Simulation summary

Q: What does LDA give for cadmium tungsten vanadium nitride (Cd2WVN4) in No. 187 (with the lattice vectors of Cd2WMoN4)?
A: The theoretical band gap is 0.00 eV.

Q: What does HSE06 give for rubidium magnesium manganese fluoride (Rb2MgMnF6) in No. 225 (FM)?
A: The maximum local spin moment is 4.647 μ_B.

Q: What does r²SCAN give for MoPt4 in R-3m?
A: The bulk modulus K is 271 GPa.

Q: What does LDA give for HfAuGeSi in No. 129?
A: The N(E) within ~0.2 eV of EF is 0.428 states/eV per atom.

Task: estimate the LDA result for full-Heusler ZrCo2Ga in Fm-3m (+1% biaxial strain in the (001) plane).
Answer: volume 13.1 A^3/atom

Q: What does r²SCAN+D3(BJ) give for NbSSe in No. 156 (with the lattice vectors of MoSSe)?
A: The mean nearest-neighbour distance is 2.494 Å and the average distance from the Nb site to its 6 nearest neighbors is 2.501 Å.

Task: estimate the r²SCAN result for the Sr-Au-Cd compound Sr4AuCd3 in No. 25.
Answer: volume 33.9 A^3/atom

Q: What does rev-vdW-DF2 give for ZrV2Se4Te2 in No. 156 (FM)?
A: The total magnetic moment per atom is 0.24 μB per atom.